NaLi3C2O6 (C2/m) by DFT (PBE) (remark: doubtful: it includes the strain energy of another functional's geometry) => ΔH_mix relative to Na2CO3 (C2/m) and Li2CO3 (C2/m) 28.67 meV/atom